With DFT-LDA, we obtain for tetragonal GeMg4O5 in No. 139 a computed E_gap of 0.00 eV. With HSEsol, we obtain for trigonal In3GaN3Sb in No. 156 (on the lattice of In3AlN3Sb) a computed E_gap of 0.00 eV. Calculations on tetragonal PdAu6Al in No. 139 with HISS+SOC yield a computed E_gap of 0.00 eV. With MN12-SX, we obtain for orthorhombic SeO3 (selenium trioxide) in No. 40 a computed E_gap of 4.49 eV. With GGA-PBEsol, we obtain for Ni2Si in Pnma a computed E_gap of 0.00 eV. In the lab, it shows a band gap of 0 eV (metallic, no gap). With DD-r2SCANH, we obtain for wurtzite cadmium sulphide (+1% uniaxial strain along [1-100]) a computed E_gap of 2.52 eV. Measurements on unstrained CdS (P63mc) find a band gap of 2.4 eV (bulk). With r2SCAN50, we obtain for rhombohedral BaSrLa2CoTe2O12 in No. 146 a computed E_gap of 8.15 eV. Calculations on cubic Li3NbO4 (lithium orthoniobate) in No. 217 with DD-RSH-CAM yield a computed E_gap of 7.11 eV. Calculations on monoclinic NbWS4 in No. 10 with HSE06+D3(BJ) yield a computed E_gap of 0.00 eV. Calculations on hexagonal LaFBr2 in No. 194 with DD-PBE0 yield a computed E_gap of 6.01 eV. Calculations on orthorhombic Pd3Se in No. 63 with vdW-DF2 yield a computed E_gap of 0.00 eV. With HSE06+D3, we obtain for tetragonal C4H8I4Sn in No. 114 (+1.5% biaxial strain in the (110) plane, other dimensions held) a computed E_gap of 4.24 eV.